First-principles data

## gas-phase reaction HfCp2Cl2 + cyclo[NHSiH2NHSiH2] → Hf(cyclo[NSiH2NHSiH2])Cp2Cl + HCl, second reactant: a molecular model of a silazane ring of two Si; surface modeled: silicon nitride
transition-state theory with Eckart tunneling on ωB97M-V//ωB97X-D3(BJ) results
remark: not checked against measurements; a structure keeps a stray imaginary mode
log10 of the ratio of reaction rate to collision rate at 100 °C in the high-pressure limit: -10.9
log10 of the ratio of reaction rate to collision rate at 200 °C in the high-pressure limit: -9.8
log10 of the ratio of reaction rate to collision rate at 300 °C in the high-pressure limit: -9.1
log10 of the ratio of reaction rate to collision rate at 400 °C in the high-pressure limit: -8.7

## gas-phase dissociative ionization e⁻ + Si(NMe2)(OH) → Si(NMe2)⁺ + OH + 2 e⁻
PBE0-D3(BJ)//ωB97X-D3(BJ) results
remark: not checked against measurements
thermodynamic threshold energy at 0 K: 11.48 eV